Crystal	Case	Functional	Remark	log10 of the site-normalised net rate (s⁻¹) at 150 °C, parallel reactions not considered	log10 of the site-normalised net rate (s⁻¹) at 250 °C, parallel reactions not considered	log10 of the site-normalised net rate (s⁻¹) at 350 °C, parallel reactions not considered
a-SiO2 with a surface OH coverage of 4.1 per nm²	reaction O-H* + InMe3 → O-InMe2* + CH4 (InMe3 = trimethylindium) at a full inhibitor layer of (dimethylamino)trimethylsilane (bound by SiMe3(NMe2) + H* → SiC3H9* + C2H7N; 2.8 per nm²), 1.45 nm² supercell, gas pressure 10 Pa	transition-state theory on optB88-vdW//r2SCAN+rVV10	not checked against measurements; one patch of a glass that a learned potential made; the slab has a lower form; with estimated vibrations	-10.4	-9.0	-8.0